Computed values

r²SCAN+rVV10 shifted to the HSE06 gap gives BiZrCl2 (space group P-1) a RI at 589 nm (along a) of 3.31, an index of refraction at 589 nm for light polarized 39° from the c-axis of 2.56 and a refractive index at 589 nm for light polarized at 50° to b of 2.81.
r2SCAN gives Rh2Mg3 (space group P4/mbm) a plasma energy ħω_p of 2.66 eV, an rms band velocity at the Fermi level of 4.80 ×10⁵ m/s, a λ × ρ0 of 37.9 ×10⁻¹⁶ Ω m², a lowest plasma frequency ωp of 1.90 eV, a max. plasma freq. of 3.75 eV and a resistivity–mean free path product along the best axis of 20.4 ×10⁻¹⁶ Ω m².
r2SCAN gives ZnSc4Se2S (space group P2/m) an average volume per atom of 20 Å^3/atom.
HSE06 gives FeBaH2P3O11 (space group P1) a highest Fe on-site moment magnitude within atom-centered spheres of 4.09 μB.
r2SCAN predicts that LaNiGa (space group C2/m) has a plasma energy ħω_p of 3.17 eV, an rms band velocity at the Fermi level of 3.91 ×10⁵ m/s, a λ × ρ0 of 20.6 ×10⁻¹⁶ Ω m², a lowest plasma frequency ωp of 2.71 eV, a max. plasma freq. of 3.38 eV and a resistivity–mean free path product along the best axis of 17.5 ×10⁻¹⁶ Ω m².
HSE06 gives Cs2VOF5 (space group I4mm) a theoretical energy band gap of 5.0 eV.
r2SCAN gives Hf6NbBi2 (space group P-62m) a DOS(EF) of 0.78 per eV per atom.
r²SCAN+U gives NpUCsO6 (space group Imma) a NN U–O separation of 2.06 Å, a NN Np–O separation of 2.09 Å and a NN Cs–O separation of 3.39 Å.
r2SCAN gives Ti8Ga4C3N (space group P-3m1) a DOS(EF) of 0.35 per eV per atom.
r²SCAN+rVV10 gives C9H9ClN4O (space group P-1) an E above hull of 288 meV/atom, an atomization energy per atom of 4.84 eV per atom and a theoretical density of 1.63 g/cc.
HSE06 predicts that Rb5AtCl4 (space group C2/m) has a theoretical direct gap Eg^dir of 4.40 eV, a theoretical fundamental gap including spin–orbit effects of 3.77 eV and a theoretical SOC-corrected minimum direct gap of 3.77 eV.
r²SCAN+U gives YMn4Am3O12 (space group Pm) a magnetization M of 0.1 μ_B/atom.
r²SCAN+rVV10 gives BiMgSr2Sb (space group Cmc21) an effective mass of electrons of 0.31 m₀.
r2SCAN predicts that Y2Ru3Si5 (space group Ibam) has an EFG tensor eigenvalue Vzz for Y of 3.90 ×10²¹ V/m² and an electric field gradient asymmetry η at the yttrium nucleus of 0.05.
r²SCAN+U predicts that CrNaCs2F6 (space group R-3m) has a shear modulus μ of 20.2 GPa, a Young's modulus of 51.8 GPa, a Poisson's ratio of 0.28, a theoretical density of 4.45 g/cc, a bulk modulus (K) of 39.6 GPa and a universal elastic anisotropy index of 0.10.
r²SCAN+rVV10 predicts that ZnHPO4·H2O (space group P-1) has a second-order elastic constant C44 of 19.5 GPa, a second-order elastic constant C55 of 23.7 GPa, a second-order elastic constant C66 of 25.7 GPa, a second-order elastic constant C14 of 2.7 GPa, a second-order elastic constant C15 of -1.3 GPa and a second-order elastic constant C16 of -0.1 GPa.
r2SCAN predicts that the 121Sb Mössbauer spectrum of MnTi5Sb2 (space group I4/mcm) has a chemical isomer shift of antimony with respect to InSb of 2.08 mm/s, an eQV_zz(Sb) of -5.90 mm/s, an EFG tensor eigenvalue Vzz for Sb of 13.5 ×10²¹ V/m² and an electric field gradient asymmetry η at the antimony nucleus of 0.93.
r²SCAN+rVV10 shifted to the HSE06 gap gives SnGeS3 (space group P21/c) a theoretical excess of the optical onset over the energy gap of 0.28 eV, an absorption threshold for vertical transitions at α = 10 μm⁻¹ of 3.11 eV, a direct contribution to the absorption coefficient at 589 nm of 0.00 per μm and a η_max of an ideal 0.5 μm thick solar cell (direct transitions only) of 12.1 %.
r²SCAN+rVV10 gives C9H6EuN3O7 (space group P-1) a Js of 0.26 T.
r²SCAN+rVV10 gives K3Rb3Te2S4 (space group P-62m) an enthalpy of formation of -1.1 eV per atom.
r2SCAN predicts that Cu2AgAu (space group P4/mmm) has a plasma energy ħω_p of 8.25 eV, an rms band velocity at the Fermi level of 11.8 ×10⁵ m/s, a λ × ρ0 of 8.93 ×10⁻¹⁶ Ω m², a lowest plasma frequency ωp of 8.12 eV, a max. plasma freq. of 8.32 eV and a resistivity–mean free path product along the best axis of 8.83 ×10⁻¹⁶ Ω m².
r2SCAN predicts that cubic CoSe2 has an on-site magnetic moment m_Co of 1.11 μB and an on-site magnetic moment m_Se of -0.04 μB.
r2SCAN gives AlCu2Sr2 (space group C2/c) an enthalpy of formation of -0.1 eV per atom.
r2SCAN gives Ca2Pd3Sn (space group R-3m) a mean Bader basin volume V_Bader of Ca of 14.1 Å3, a mean Bader basin volume V_Bader of Pd of 23.4 Å3 and a mean Bader basin volume V_Bader of Sn of 23.1 Å3.